Simulation summary

Zn2GeF6 (space group P-31m) by r²SCAN → Zn 3d orbital occupancy per atom 10, band center ε_3d − E_VBM of occupied Zn states -4.35 eV, Ge 4s orbital occupancy per atom 1.9, band center ε_4s − E_VBM of occupied Ge states -4.41 eV, Ge 4p orbital occupancy per atom 0.7, band center ε_4p − E_VBM of occupied Ge states -4.87 eV
ordered Cd0.875Zn0.125Te (space group F-43m, no. 216) by HSE06 → calculated band gap in the presence of spin-orbit coupling 1.31 eV
Mg2Zr (space group C2/m, no. 12) by r²SCAN → interband contribution to ε2 at 3 eV 16, interband contribution to ε2 at 5 eV 3.8
Cu5Si (space group Amm2, no. 38) by r²SCAN → main component Vzz of the EFG tensor at Si 1.82 ×10²¹ V/m², Si quadrupolar asymmetry parameter ηQ 0.37
Li2YAsO (space group P4/mmm, no. 123) by r²SCAN → formation energy from the elements -1.94 eV per atom
BaY5Bi6 (space group C2/m, no. 12) by r2SCAN+rVV10 → plasma frequency ωp 2.66 eV, vF,rms 6.31 ×10⁵ m/s, electrical resistivity times electron MFP 45.8 ×10⁻¹⁶ Ω m², smallest principal plasma frequency 2.62 eV, ωp,max 2.69 eV, ρ0λ along the best axis 45.3 ×10⁻¹⁶ Ω m²
AuGa5Te8 (space group P-42m) by r2SCAN+rVV10 → Au 5d orbital occupancy per atom 9.8, band center ε_5d − E_VBM of occupied Au states -3.80 eV, Ga 4s orbital occupancy per atom 1.2, band center ε_4s − E_VBM of occupied Ga states -7.47 eV, Ga 4p orbital occupancy per atom 1.9, Te 5s orbital occupancy per atom 1.7
SrSi(AsO4)2 (space group C2/m, no. 12) by r²SCAN → Pugh ratio (K/G) 1.38, speed of longitudinal sound waves 6.04 km/s, shear wave velocity 3.67 km/s, average acoustic velocity 4.06 km/s, characteristic Debye temperature Θ 520 K, minimal lattice thermal conductivity (k_min) 1.4 W m⁻¹ K⁻¹
C24H20BrNO3 (space group P1, no. 1) by r2SCAN+rVV10 → me* at 12° from the ab-plane normal 2.5 mₑ, effective electron mass at 11° to the a direction 5.5 mₑ, me* at 11° from the (010) plane normal 23 mₑ
Sr2Ir2Ge2B (space group C2/m, no. 12) by r²SCAN → average net Bader charge per Sr atom 1.41 e, average net Bader charge per Ir atom -1.26 e, average net Bader charge per Ge atom -0.24 e, average net Bader charge per B atom 0.18 e
PdAg2Au (space group P4/mmm, no. 123) by r²SCAN → cell volume per atom 16.7 Å³/atom
Sc4Mg5Zr (space group P4/mmm, no. 123) by r²SCAN → ⟨V_Bader⟩(Sc) 18.0 Å³, ⟨V_Bader⟩(Mg) 22.3 Å³, ⟨V_Bader⟩(Zr) 45.8 Å³